Computed values

- LaAg2Al2 (100) [No. 129], 8.8 Å film: PET-MAD-S 1.6 (machine-learned potential) surface energy σ 1.2 J m-2
- Sr2BiF2, slab cut parallel to the (101) plane, about 8 Å thick (on the ordered crystal's own axes), with H for the outermost F: PBEsol (remark: doubtful) work function 2.2 eV
- Ga7PAs4Sb2 [No. 44], N substituting for As (NAs) (site 4 of 4), 1 in 8: mTASK calculated largest eigenvalue gap in the neighborhood of the Fermi level 0.507 eV, calculated HOMO-LUMO gap 0.507 eV
- KHgTlTe [F-43m], Bi substituting for Te, 1 in 8: LDA total spin magnetic moment of the cell 0.983 Bohr magnetons, maximum local spin moment 0.437 Bohr magnetons